First-principles data

Calculations on an Sr atom adsorbed on divacancy-defective free-standing graphene with rev-vdW-DF2 on r2SCAN+rVV10 geometries (remark: not checked against measurements; assumes that the spin changes freely) yield an activation energy for penetration of the sheet from the site where it lands of 4.62 eV.